{"compound": "silicon (100) surface in the 2×1 reconstruction with one fluorine atom bonded to each dimer atom", "system": "C atom (in CH2O2; bonded to H and 2 O, and to Si of the surface) of reacted HCOOH (inserted into a surface Si-Si bond), coverage 0.85 per nm²", "method": "r²SCAN on r²SCAN+rVV10 geometries", "remark": "other products may be lower", "Bader charge of C (ground state) [e]": 0.46, "Bader charge of C (with the core hole, counting its charge) [e]": -0.25, "adsorbate's gain of Bader electrons with the core hole (which overstates the charge transfer)": 0.37}
{"compound": "rhombohedral LaAlO3", "space_group": "R-3c", "system": "Ca on La's site, in its lowest form at each charge", "method": "HSEsol", "remark": "rough, as the host's stress is far from linear; not checked against measurements", "relaxation volume (charge 0) [Å³]": -1.8}
{"compound": "the reaction AlI3* → AlI2* + I* on Al/Sc-terminated Al3Sc(111) precovered with 2.5 acac per nm²", "system": "2.03 nm² cell, acac: acetylacetonate", "method": "harmonic transition-state theory on rev-vdW-DF2", "remark": "this method missed its lab check on clean surfaces' barriers; the layer rearranges into a higher form than its reference, and a lower one may exist; an adsorbed state may be short-lived; may be too fast, as any rise to the separated fragments isn't counted", "log10 of the forward rate constant in s⁻¹ (200 °C)": 11.8, "log10 of the forward rate constant in s⁻¹ (300 °C)": 11.9, "log10 of the forward rate constant in s⁻¹ (400 °C)": 11.9}
{"compound": "silicon-rich amorphous SiN:H containing 13 at.% hydrogen (modeled as Si₅₂N₅₆H₁₆)", "system": "one He atom", "method": "PBE0-D3(BJ) on r²SCAN+rVV10 geometries", "remark": "not checked against measurements; the glass is a bond-switching model", "barrier to permeation (highest point of the easiest path through the glass, relative to the free gas, median over 5 cells) [eV]": 1.20, "barrier to diffusion (highest point of the easiest path through the glass, relative to the lowest site, median over 5 cells) [eV]": 1.17}